DFT results

OFR2 gives Sr2Sc (No. 139) (remark: doubtful) an average DOS within approximately ±0.2 eV of the Fermi level of 1.713 states/eV per atom.